Computed values

When an O atom (bonded to 1 In and 2 Ga at 1.86 to 2.09 Å) in a-InGaZnO4 (cooling rate 270 K/ps) (quenched, defect-free, sample ID 3) is calculated with r2SCAN with semicore states (remark: such values missed their lab check; a learned potential made the glass), the electric quadrupole coupling constant C_Q of the O-17 nucleus is 5.64 MHz.
We ran r2SCAN on the N_C-H_i complex in 4H-SiC (P63mc) (4H polytype, charge 0, Cs symmetry, local vibrational mode: the highest of 4) and found that its proportion of the vibrational mode's kinetic energy localised on the hydrogen of the defect is 0.97 and its angle of the mode eigenvector to the crystallographic c axis at the defect's hydrogen atom is 90 °.
We ran DD-PBE0 on interstitial H in amorphous In-Zn oxide (In:Zn = 1:3) (153-atom sample no. 5) (remark: a learned potential made the glass; not checked against measurements) and found that its E_c − E(+1/-1) between the ground-state sites of the two charge states (q = -1: hydride only) is -0.92 eV and its depth of the thermodynamic transition level ε(+1/-1) below the CBM, using the most stable site for each charge is -0.50 eV.
When the reaction IrO2(OH)(g) + e⁻ → IrO2(g) + OH⁺(g) + 2e⁻ is calculated with r2SCAN-D4//ωB97X-D3(BJ) (remark: not checked against measurements), the 0 K thermochemical threshold energy is 16.86 eV.
When H at the Σ3 (111)[1-10] symmetric tilt grain boundary in bcc Mo (interstitial, 2.91 solute atoms/nm²) is calculated with LAK + Landauer transport (remark: the same calculation in r2SCAN missed its lab check on pure metals' clean boundaries), the additional specific resistance due to the solute is 0.092 fΩ m², the ASR (area-specific resistance) is 0.896 fΩ m², the mean electron reflection probability is 51.0 % and the conductance per area from the Landauer formula is 0.5696 ×10¹⁵ S/m².
We ran r2SCAN-D4/SMD//B3LYP-D4 on HF-induced Si–N bond scission at the Si(NH2)2-NH unit of the silicon nitride model ring Si(NH2)2NH(SiH2NH)3 in water (3 additional explicit H₂O, etchant at 1 mol L⁻¹, associative reaction path) (remark: this method missed its lab check) and found that its ΔG(separated reactants → reactant complex) at 25 °C is -1.3 kJ mol⁻¹, its free energy of the Si–F bond-forming transition state TS1 relative to the isolated reactants at 25 °C is 16.6 kJ mol⁻¹, its ΔG(INT1, adduct) at 25 °C relative to separated reactants is -51.0 kJ mol⁻¹, its second-intermediate free energy referenced to the free reactants (adduct, 25 °C) is 1.3 kJ mol⁻¹, its Gibbs free energy change at 25 °C from the isolated reactants to the third transition state (transfer of hydrogen) is 0.6 kJ mol⁻¹ and its Gibbs free energy of the third intermediate (adduct) relative to the separated reactants at 25 °C is 0.6 kJ mol⁻¹.
We ran rev-vdW-DF2 on Rh(acac)(cod) adsorbed on Rh(111) precovered with 5.1 H per nm² (1.57 nm² cell, acac: acetylacetonate, cod: 1,5-cyclooctadiene) and found that its r_max(Rh–C), adsorbate-internal bonds is 2.15 angstrom.
When [Ga(S2O3)(H2O)5]+ in aqueous media (octahedral, singlet, ligand bound by 1 S; ligand, in any protonation state: thiosulfate) is calculated with B3LYP-D4/C-PCM with no outer waters, the Ga–ligand bond length (S donor) is 2.335 angstrom, the shortest Ga–O(aqua) bond length is 2.027 angstrom and the longest Ga–water bond distance is 2.056 angstrom.
When an S atom (bonded to H and C, and to Si of the surface) of intact adsorbed EtSH on dried non-crystalline SiO2 with strained, surface-exposed Si and free OH at an areal density of 1.4 nm⁻² (adsorbed at a surface density of 0.69 × 10¹⁴ per cm²) is calculated with HSE06 ΔSCF on r2SCAN+rVV10 geometries (remark: its lab check passed, but had no case like this; one small patch, and a learned potential made the glass; the surface is metastable, as it has a lower form; at best metastable, as a reacted form is lower), the S 2p3/2 core ionization energy (relative to the vacuum level of the surface with no adsorbate, calibrated using one experimental peak) is 170.97 eV.
We ran optB88-vdW//r2SCAN+rVV10 on butanethiol adsorbed on Ge(100)-(2×1), with one H on each dimer atom (1.28 nm² cell) (remark: not checked against measurements) and found that its adsorption energy for molecular (undissociated) adsorption, negative if favorable is -0.50 eV.
We ran transition-state theory on optB88-vdW//r2SCAN+rVV10 on the reaction Ru(tmm)(CO)3 → Ru(tmm)(CO)2* + CO (Ru(tmm)(CO)3 = tricarbonyl(trimethylenemethane)ruthenium) at a full inhibitor layer of acetylacetone (enol) (bound by Hacac + OH* → C5H7O2* + H2O; 3.3 per nm²) on amorphous HfO2 with 6.7 OH per nm² (1.19 nm² cell, gas at 10 Pa) (remark: not checked against measurements; from a constrained structure, not a true saddle; one patch of a glass that a learned potential made; with estimated vibrations) and found that its log10 of the surface reaction rate constant relative to the adsorbed state, k in s⁻¹, T = 250 °C is -26.2.
We ran transition-state theory on r2SCAN+rVV10 on the reaction MoO2Cl2 → MoO2Cl* + Cl* at a full inhibitor layer of butanal (bound by butanal → C4H7O* + ½ H2; 5.6 per nm²) on bare TiN(100) (1.78 nm² cell, gas at 10 Pa) (remark: not checked against measurements; from a constrained structure, not a true saddle; the top may be a constrained point on the way into the layer; with estimated vibrations) and found that its Arrhenius activation energy for reaction from the adsorbed state (400 °C) is 0.88 eV, its log10 of the forward prefactor in s⁻¹ at 400 °C, with the adsorbed state as the initial state is 12.2, its log10 of the surface reaction rate constant relative to the adsorbed state, k in s⁻¹, T = 400 °C is 5.6, its log10(k_−1/s⁻¹) for the reverse step at 400 °C is 4.1 and its log10 of the one-way (forward) rate per site in s⁻¹ at 400 °C, with no reverse reaction is -3.3.
When the point defect Mn_Co in cubic CoSi (P213) is calculated with r2SCAN + defect scattering theory (remark: not checked against measurements; only the initial slope, as a whole at.% may add far less; it's magnetic in only some functionals), the dρ_0/dc (c → 0) is 319 μΩ cm per at.%.
We ran r2SCAN+rVV10 on a 3-atom Ru cluster on bare CoSi2(111), ending in a Si-Co-Si trilayer (lowest flat-lying form) (remark: the flat form isn't level) and found that its shortest Ru-Ru distance in the cluster is 2.55 angstrom, its shortest adsorbate–Si(surface) distance is 2.33 angstrom, its total Bader charge of the cluster is -1.55 e, its sum of the Hirshfeld spin moments of the cluster atoms is 1.4 μ_B and its adhesion energy relative to the free cluster frozen in its supported geometry (positive = bound) is 14.57 eV.
We ran PBEsol on r2SCAN+rVV10 geometries on a free-standing (111) film of 5 cation layers cut from polar orthorhombic (Pca21) Hf0.5Zr0.5O2 (polar axis c, Hf and Zr in alternate planes, with 2 × (OH⁻ added on the positive face and H⁺ added on the negative face) per 45 Å² cell) (remark: not checked against measurements) and found that its parent-crystal ΔE vs. bulk monoclinic (P21/c) is 55.2 meV per cation.
We ran LDA on the polar Pca2₁ phase of ZrO2 with 12.5 cat.% Ti (single-domain (001) epitaxial film at -2% in-plane biaxial strain, single Zr28Ti4O64 SQS, 1 ∥ long axis, 3 ∥ polarization defined relative to the fluorite phase) (remark: not checked against measurements) and found that its elastic stiffness coefficient c11 (Voigt notation) is 454 GPa, its elastic stiffness coefficient c22 (Voigt notation) is 395 GPa, its elastic stiffness coefficient c33 (Voigt notation) is 405 GPa, its elastic stiffness coefficient c23 (Voigt notation) is 151 GPa, its elastic stiffness coefficient c13 (Voigt notation) is 145 GPa and its elastic stiffness coefficient c12 (Voigt notation) is 207 GPa.